DFT results

According to r²SCAN, tetragonal WPd9Zn2 (space group P4/mmm) has a resistivity × MFP, worst axis of 25.0 ×10⁻¹⁶ Ω m². According to r²SCAN, monoclinic Y6PtS5 (space group C2/m) has a resistivity × MFP, worst axis of 54.5 ×10⁻¹⁶ Ω m². At the r2SCAN+U+rVV10 level, rhombohedral RbSr3Cu4Cl12 (space group R32) shows a resistivity × MFP, worst axis of 498 ×10⁻¹⁶ Ω m² and a current spin polarisation P of -100 %. According to r²SCAN, tetragonal Au2AgAl (space group I4/mmm) has a resistivity × MFP, worst axis of 8.97 ×10⁻¹⁶ Ω m². According to r²SCAN, rhombohedral Rb4IrO6 (space group R-3c) has a resistivity × MFP, worst axis of 604 ×10⁻¹⁶ Ω m² and a current spin polarisation P of 100 %. At the r2SCAN+rVV10 level, orthorhombic Ba3Sn4Bi4 (space group Immm) shows a resistivity × MFP, worst axis of 50.9 ×10⁻¹⁶ Ω m². According to r²SCAN, orthorhombic Sc5MgAu6 (space group Immm) has a resistivity × MFP, worst axis of 17.7 ×10⁻¹⁶ Ω m². According to r²SCAN, Ca3Pt2Ge4 (space group C2/m) has a resistivity × MFP, worst axis of 36.0 ×10⁻¹⁶ Ω m². At the r²SCAN level, tetragonal Hf3Cu2 (space group I4/mmm) shows a resistivity × MFP, worst axis of 34.1 ×10⁻¹⁶ Ω m². According to r²SCAN, monoclinic Al5Si (space group Cm) has a resistivity × MFP, worst axis of 6.39 ×10⁻¹⁶ Ω m². According to r²SCAN, Sr5Sn3 (space group I4/mcm) has a resistivity × MFP, worst axis of 551 ×10⁻¹⁶ Ω m². According to r2SCAN+rVV10, monoclinic Ba2CePaP4 (space group P2/m) has a resistivity × MFP, worst axis of 123 ×10⁻¹⁶ Ω m² and a current spin polarisation P of -17 %. According to r²SCAN, Y4Ga2O (space group I4/mmm) has a resistivity × MFP, worst axis of 75.4 ×10⁻¹⁶ Ω m². According to r²SCAN, monoclinic TiRh2P12 (space group C2/c) has a resistivity × MFP, worst axis of 91.5 ×10⁻¹⁶ Ω m² and a current spin polarisation P of -40 %. At the r²SCAN level, monoclinic FeRh2 (space group Cm) shows a resistivity × MFP, worst axis of 28.6 ×10⁻¹⁶ Ω m². At the r²SCAN level, Rh3In2Se2 (space group R-3m) shows a resistivity × MFP, worst axis of 23.3 ×10⁻¹⁶ Ω m².